- the Ru adatom on hcp Ru(10-11), ideal cut, lowest-energy termination: PBEsol + transition-state theory with r²SCAN vibrations (remark: the same calculation in r2SCAN missed its lab check) log10 of the defect's own diffusion coefficient in cm²/s at 300 °C (across [010]) -12.3, log10 of the surface mass-transport diffusivity δD in cm³/s at 100 °C (across [010]) -37.2, log10 of the surface mass-transport diffusivity δD in cm³/s at 300 °C (across [010]) -27.7, log10 of the surface mass-transport diffusivity δD in cm³/s at 400 °C (across [010]) -25.0
- Sc surface vacancy on CrB-structured ScSi(010) with mixed Sc–Si termination, non-reconstructed surface, lowest-γ termination: PBEsol + transition-state theory with r²SCAN vibrations (remark: the same calculation in r2SCAN missed its lab check on pure metals' adatoms) log10 of the defect's own diffusion coefficient in cm²/s at 300 °C (across [001]) -29.5, log10 of the surface mass-transport diffusivity δD in cm³/s at 100 °C (across [001], stoichiometric crystal) -61.8, log10 of the surface mass-transport diffusivity δD in cm³/s at 300 °C (across [001], stoichiometric crystal) -43.4, log10 of the surface mass-transport diffusivity δD in cm³/s at 400 °C (across [001], stoichiometric crystal) -38.3
- Si adatom on the CuAl2-type Ta2Si(211) surface with Si termination, unreconstructed: RPBE + transition-state theory with r²SCAN vibrations (remark: the same calculation in r2SCAN missed its lab check on pure metals' adatoms; another, rearranged cut of this plane is lower; this ideal face wouldn't be stable in equilibrium) log10 of the defect's own diffusion coefficient in cm²/s at 300 °C (along [-111]) -11.9
- orthorhombic yttrium monosilicide (YSi) (space group Cmcm), Si–vacancy pair on the Y sublattice: r²SCAN + transition-state theory with r²SCAN vibrations (remark: this method missed its lab check on diffusion in compounds; a lower path may exist) log10 of the defect's own diffusion coefficient in cm²/s at 300 °C (along b) -16.3
- adatom of silicon on the Si–Ti-terminated (010) facet of TiSi in the FeB structure, unreconstructed: r²SCAN + transition-state theory with r²SCAN vibrations (remark: this method missed its lab check on pure metals' adatoms; this ideal face wouldn't be stable in equilibrium) log10 of the defect's own diffusion coefficient in cm²/s at 300 °C (across [001]) -7.3
- NiSi (space group Pnma), Ni-Si divacancy: r²SCAN + transition-state theory with r²SCAN vibrations (remark: this method missed its lab check on diffusion in compounds) log10 of the defect's own diffusion coefficient in cm²/s at 300 °C (along b) -9.8
- adatom of molybdenum on (110)-oriented b.c.c. molybdenum, unreconstructed: r²SCAN + transition-state theory with r²SCAN vibrations (remark: this method missed its lab check) log10 of the defect's own diffusion coefficient in cm²/s at 300 °C (along [001]) -7.9, log10 of the surface mass-transport diffusivity δD in cm³/s at 100 °C (along [001]) -33.9, log10 of the surface mass-transport diffusivity δD in cm³/s at 300 °C (along [001]) -25.6, log10 of the surface mass-transport diffusivity δD in cm³/s at 400 °C (along [001]) -23.3
- vacant Ti site at the Si-terminated (111) surface of C54-phase TiSi2, ideal cut, with a the shortest axis and c the longest: RPBE + transition-state theory with r²SCAN vibrations (remark: the same calculation in r2SCAN missed its lab check on pure metals' adatoms; a lower path may exist; another, rearranged cut of this plane is lower) log10 of the defect's own diffusion coefficient in cm²/s at 300 °C (along [-110]) -22.6, log10 of the surface mass-transport diffusivity δD in cm³/s at 100 °C (along [-110], stoichiometric crystal) -55.1, log10 of the surface mass-transport diffusivity δD in cm³/s at 300 °C (along [-110], stoichiometric crystal) -38.2, log10 of the surface mass-transport diffusivity δD in cm³/s at 400 °C (along [-110], stoichiometric crystal) -33.5
- Al vacancy on Al/Cu-terminated D513 Cu2Al3(10-10), non-reconstructed surface, lowest-γ termination: r²SCAN + transition-state theory with r²SCAN vibrations (remark: this method missed its lab check on pure metals' adatoms; its lowest form is Cu vacancy plus Cu on Al's site; a lower form of the defect may exist; this ideal face wouldn't be stable in equilibrium) log10 of the defect's own diffusion coefficient in cm²/s at 300 °C (across [010]) -18.0, log10 of the surface mass-transport diffusivity δD in cm³/s at 100 °C (across [010], stoichiometric crystal) -41.4, log10 of the surface mass-transport diffusivity δD in cm³/s at 300 °C (across [010], stoichiometric crystal) -29.8, log10 of the surface mass-transport diffusivity δD in cm³/s at 400 °C (across [010], stoichiometric crystal) -26.6
- Al3Ni (space group Pnma), interstitial Al: r²SCAN + transition-state theory with r²SCAN vibrations (remark: this method missed its lab check on diffusion in compounds; its lowest form is Al on Ni's site plus Ni interstitial) log10 of the defect's own diffusion coefficient in cm²/s at 300 °C (along c) -7.3
- Cu adatom on the Al-terminated (110) surface of C2/m CuAl, ideal cleavage, energetically preferred termination, indexed in the cell with β = 125°: r²SCAN + transition-state theory with r²SCAN vibrations (remark: this method missed its lab check on pure metals' adatoms; its lowest form is Cu on Al's site plus Al adatom; a lower path may exist; this ideal face wouldn't be stable in equilibrium) log10 of the defect's own diffusion coefficient in cm²/s at 300 °C (across [1-10]) -9.0, log10 of the surface mass-transport diffusivity δD in cm³/s at 100 °C (across [1-10], stoichiometric crystal) -23.8, log10 of the surface mass-transport diffusivity δD in cm³/s at 300 °C (across [1-10], stoichiometric crystal) -19.1, log10 of the surface mass-transport diffusivity δD in cm³/s at 400 °C (across [1-10], stoichiometric crystal) -17.8
- silicon vacancy on the Hf/Si-terminated (110) face of HfSi in the FeB structure, unreconstructed: PBEsol + transition-state theory with r²SCAN vibrations (remark: the same calculation in r2SCAN missed its lab check on pure metals' adatoms; a lower path may exist; another, rearranged cut of this plane is lower; this ideal face wouldn't be stable in equilibrium) log10 of the defect's own diffusion coefficient in cm²/s at 300 °C (across [001]) -22.6, log10 of the surface mass-transport diffusivity δD in cm³/s at 100 °C (across [001], stoichiometric crystal) -71.6, log10 of the surface mass-transport diffusivity δD in cm³/s at 300 °C (across [001], stoichiometric crystal) -49.3, log10 of the surface mass-transport diffusivity δD in cm³/s at 400 °C (across [001], stoichiometric crystal) -43.1
- orthorhombic lutetium monosilicide (LuSi) (space group Cmcm), Lu–vacancy pair on the Si sublattice: r²SCAN + transition-state theory with r²SCAN vibrations (remark: this method missed its lab check on diffusion in compounds) log10 of the defect's own diffusion coefficient in cm²/s at 300 °C (along a) -31.3
- monoclinic Al8Mo3 (space group C2/m), interstitial Al (Al(i)), β = 101°: RPBE + transition-state theory with r²SCAN vibrations (remark: the same calculation in r2SCAN missed its lab check on diffusion in compounds) log10 of the defect's own diffusion coefficient in cm²/s at 300 °C (along a) -12.3
- hexagonal tantalum disilicide (TaSi2) (space group P6222), Ta–vacancy pair on the Si sublattice: r²SCAN + transition-state theory with r²SCAN vibrations (remark: this method missed its lab check on diffusion in compounds) log10 of the defect's own diffusion coefficient in cm²/s at 300 °C (in the basal plane) -23.7
- V_Ca on Ca-terminated C15-Al2Ca(100), non-reconstructed surface, lowest-γ termination: r²SCAN + transition-state theory with r²SCAN vibrations (remark: this method missed its lab check on pure metals' adatoms; this ideal face wouldn't be stable in equilibrium) log10 of the defect's own diffusion coefficient in cm²/s at 300 °C (along the faster of two perpendicular surface axes) -14.3